Computed values

Sn on As's site in zinc-blende InAs (space group F-43m) (charge -1, no free-carrier scattering, 1e20 defects/cm³) was studied in PBEsol (partly with r2SCAN force constants) + T-matrix and Boltzmann transport (remark: the same calculation in r2SCAN missed its lab check on dopants that give free carriers; the defect's scattering is probably a little low; the host's gap nearly or wholly closes in this functional), where its mean defect scattering rate of 0.5 THz phonons equals 0.077 ns⁻¹, its mean defect scattering rate of 1 THz phonons equals 6.3 ns⁻¹, its mean defect scattering rate of 1.5 THz phonons equals 53 ns⁻¹ and its mean defect scattering rate of 2 THz phonons equals 45 ns⁻¹.
HfI4 adsorbed on a full inhibitor layer of butanal (bound by butanal → C4H8O*; 0.9 per nm²) on amorphous Si3N4 with 4.3 NH2 and 4.3 NH per nm² (1.16 nm² cell) was studied in r2SCAN+rVV10 (remark: not checked against measurements; one patch of a glass that a learned potential made; the slab has a lower form), where its energy change on adsorption of the intact molecule (negative if bound) equals -1.76 eV.
Within HSE06-D3(BJ)//r2SCAN+rVV10 with a CCSD(T) cluster correction, the reaction Si-H* + SiH3(NSi2H6) → Si-SiH3* + disilazane (ligand exchange on a hydrogen-ended surface) on Si(100)-2×1 fully terminated by H–Si–Si–H dimers (1.18 nm² surface cell) (remark: not checked against measurements) is found to have an E_act (adsorbed reactants → TS) of 1.81 eV, an ETS relative to the separated reactants of 1.22 eV, a backward activation energy from the adsorbed product complex of 1.35 eV and an overall activation energy (maximum energy increase from any state to any later state, including desorption) of 1.81 eV.
Within PBEsol ΔSCF on r2SCAN+rVV10 geometries, a C atom (bonded to 3 H and N; one of 2 alike) of intact adsorbed SiMe3(NMe2) on amorphous HfO2 with a surface fluorine density of 6.7 nm⁻² (adsorbed at an areal density of 0.84/nm²) (remark: not checked against measurements; one small patch, and a learned potential made the glass; the surface is metastable, as it has a lower form) is found to have a C 1s CLS (reference: C bonded to 3 H and 1 N in gaseous TMSDMA) of 0.15 eV.
Within ωB97X-D3(BJ), gaseous nPrCHO⁺ (doublet, cation of: butanal) is found to have a sum of Hirshfeld atomic charges in the CH3 group of 0.10 e, a lowest CH2 Hirshfeld group charge of 0.12 e, a max. signed Hirshfeld charge on one CH2 group of 0.22 e, a sum of Hirshfeld atomic charges in the CH group of 0.46 e, a net Hirshfeld charge on the O atom of 0.10 e and a spin population (Hirshfeld) of the CH3 moiety of 0.02.
A surface O atom (bonded to Si, and to Al of the adsorbate; level with the adsorbate-free surface's top heavy atom) beside reacted Al(NMe2)3 (turned into C6H19AlN3 (with H from the slab, on O)) on α-cristobalite SiO2(101) surface with 4.9 single silanol groups per nm² (adsorbed at an areal density of 0.61/nm²) was studied in r2SCAN on r2SCAN+rVV10 geometries (remark: other products may be lower), where its atoms-in-molecules (AIM) charge on O in the ground state equals -1.62 e and its final-state partial charge on O from Bader analysis, including the charge of the core hole equals -0.89 e.
The reaction Si-H + H2O → Si-OH + H2 of one molecule with one Si-H bond in hydrogenated amorphous silicon carbonitride (a-SiCN:H, 21 at.% H, Si46N32C26H28 cell) (typical-bond average, N = 3) was studied in rev-vdW-DF2 on r2SCAN+rVV10 geometries (remark: the same calculation in r2SCAN+rVV10 missed its lab check on reaction energies; the glass is a bond-switching model; this glass's gap and easiest reactions may be those of defects; many such bonds gave no path), where its ΔE_rxn (vs. free molecule + empty glass, by-product removed to the gas phase, negative = favourable) equals -0.78 eV.
the gas-phase dissociation BMe2(NMe2) → BMe2 + NMe2 was studied in ωB97M-V//ωB97X-D3(BJ) (remark: not checked against measurements), where its bond dissociation energy at 0 K equals 5.31 eV.
TiN(111) with 1 ML NH on the next N sites and adsorbed HfF4 (non-dissociative adsorption, θ = 1.08 nm⁻²) was studied in rev-vdW-DF2 (remark: not checked against measurements; an idealized termination), where its E_slab+ads − E_slab − E_ads,free equals -1.07 eV.
An In atom (neighbours O at 2.13, 2.16, 2.16, 2.19, 2.22 and 2.27 Å; nearest metal In at 3.08 Å; 3.82 Å from the defect) at an O vacancy (charge +1; the missing O was bonded to 2 In and 2 Zn; nearest metals Zn at 2.2 Å, In at 2.2 Å, In at 2.3 Å, Zn at 2.5 Å and Zn at 3.5 Å) in amorphous InGaZnO_x (In/Ga/Zn molar ratio 2/1/1) was studied in LAK on r2SCAN geometries (remark: a learned potential made the glass; it may ionize in a larger cell; this form is never the stable one in HSE06), where its s-orbital spin population in the atom's PAW sphere equals 0.003 electrons, its atomic p spin population (PAW sphere) equals -0.001 electrons and its on-site d spin population (PAW sphere) equals 0.000 electrons.
Within r2SCAN+rVV10 with HSE06 band edges, interstitial C in α-As2Te3 (space group C2/m) (remark: a charge may not be stable; a lower state may be missing; spin-orbit coupling matters here, and is left out; this method missed its lab check) is found to have a charge-state transition level (4+/2+) referenced to the VBM of 0.09 eV, a charge-state transition level (4+/2+) under the CBM of 0.67 eV, a charge-state transition level (2+/+) referenced to the VBM of 0.29 eV and a charge-state transition level (2+/+) under the CBM of 0.47 eV.
CH3C(C)C(C)CHCHCC adsorbed on the Ru (0001) facet was studied in r2SCAN+rVV10//rev-vdW-DF2 (remark: the same calculation in rev-vdW-DF2 missed its lab check), where its E_f (vs. CH4(g), H2(g)) equals 9.80 eV.
a layer of atomic H on the Si-terminated NiSi2(111) surface (9.8 H/nm²) was studied in rev-vdW-DF2 (remark: this method missed its lab check on pure metals), where its mean adsorption energy per H atom (H taken from gaseous ½ H2, negative if exothermic) equals -0.18 eV.
Within r2SCAN + T-matrix and Boltzmann transport, a Co(Mg) center in MgO (space group No. 225) ([defect] = 1×10²⁰ cm⁻³, q = +1, ignoring scattering from mobile carriers) (remark: this method missed its lab check on dopants that give free carriers) is found to have an average defect scattering rate of 2 THz phonons from mass contrast alone of 0.22 ns⁻¹, an average defect scattering rate of 3 THz phonons from mass contrast alone of 1.5 ns⁻¹, an average defect scattering rate of 4 THz phonons from mass contrast alone of 8.0 ns⁻¹, an average defect scattering rate of 6 THz phonons from mass contrast alone of 150 ns⁻¹, an average defect scattering rate of 8 THz phonons from mass contrast alone of 41 ns⁻¹ and an average defect scattering rate of 12 THz phonons from mass contrast alone of 18 ns⁻¹.
Within DFT-r2SCAN, C(i)-C(i) in 4H-SiC (4H polytype, charge 0, Cs symmetry, atom: one of the defect's two C, with 2 C and 1 Si as neighbours) is found to have a highest single-atom vibrational wavenumber with all other atoms frozen of 1342 1/cm, an Einstein-oscillator wavenumber ν̃_E for one atom vibrating along its second-stiffest axis in an otherwise rigid lattice of 1060 1/cm and a lowest vibrational wavenumber from the single-atom partial Hessian (all other atoms frozen) of 466 1/cm.
Within DFT-HSE06, Br on Se's site in free-standing monolayer 1T-HfSe2 (remark: a carrier spreads over the cell; such sites, shapes and spins missed their lab check) is found to have a total spin moment, charge state 0 of 1 μ_B, a shortest Br–Hf interatomic distance at charge 0 of 2.86 Å and a q_Bader(Br), charge state 0 of -0.68 e.
the Ge(SiH3)2F-SiH3 + HO2⁻ reaction in aqueous solution (Ge–Si bond oxidation, SiGe cluster model) (explicit solvation by 3 extra waters, 1 molar etchant, oxidation in more than one elementary step) was studied in LC-ωPBE-D3(BJ)/SMD//B3LYP-D4 (remark: this method missed its lab check; ωB97M-V's barriers for Ge and SiGe are far above those from measured etch rates), where its Gibbs free energy of activation ΔG‡ at 25 °C for the greatest climb from the reactants or any previously reached minimum (whether or not on the path) equals 76.1 kJ mol⁻¹ and its log10 of the per-bond transition state theory rate in s⁻¹ at 25 °C in 1 M etchant equals -0.5.
An O atom (bonded to 3 In and 1 Zn; 2.73 Å from the defect) at an O vacancy holding one H (charge +1; as H on metal; the missing O was bonded to 1 In, 1 Ga and 1 Zn; nearest metals Ga at 1.8 Å, Zn at 1.9 Å, In at 2.2 Å, In at 3.5 Å and Ga at 3.5 Å) in amorphous InGaZnO_x (In/Ga/Zn molar ratio 2/1/2) was studied in HSE06 on r2SCAN geometries (remark: such values missed their lab check; a learned potential made the glass; the sign means little, as η is near 1), where its C_Q(¹⁷O) equals -2.16 MHz.
CHF3 on a suspended single layer of WSe2 (non-dissociative adsorption, θ = 0.66 nm⁻²) was studied in r2SCAN+rVV10, where its closest nonbonded contact between adsorbate F and surface Se equals 3.46 Å, its largest C-F bond length change upon adsorption equals 0.002 Å and its largest C-H bond length change upon adsorption equals 0.001 Å.
an extra Cu atom in hydrogenated amorphous silicon, with 10% H (charge -1, mean over cells' lowest sites) was studied in DFT-r2SCAN (remark: a learned potential made the glass), where its total magnetic moment equals 0 μ_B.
The reaction HBr(g) → HBr(surface, split or whole) on initially clean InP(110) with 0.7 adsorbed HBr molecules per nm² (surface unit cell of 1.47 nm²) was studied in r2SCAN+rVV10 (remark: this method missed its lab check on metals), where its mean energy of reaction for building up this coverage from zero equals -1.74 eV.
gaseous InH2(OMe) (name: dihydrido(methoxo)indium) was studied in ωB97M-V without VV10//ωB97X-D3(BJ) (remark: not checked against measurements), where its isotropic static electronic polarizability equals 8.20 Å³.
the gas-phase reaction SiH3(NsBu2) + NH3 → SiH2(NH2)(NsBu2) + H2 was studied in r2SCAN-D4//PBE0-D3(BJ) (remark: not checked against measurements; the barrier from the reactants' complex may be much higher), where its ΔH^‡ at 298 K for one step, referenced to isolated reactants equals 135.8 kJ mol⁻¹.
Within r2SCAN+rVV10, tetragonal Hf0.5Zr0.5O2 (P42/nmc) (epitaxial constraint: polar phase (101), biaxial strain +1%, orientation of lowest energy for this phase, 1 SQS, Hf16Zr16O64) (remark: not checked against measurements) is found to have a smallest pseudocubic lattice constant of 5.066 Å, an intermediate pseudocubic lattice constant of 5.090 Å and a long-axis lattice parameter of the pseudocubic cell of 5.202 Å.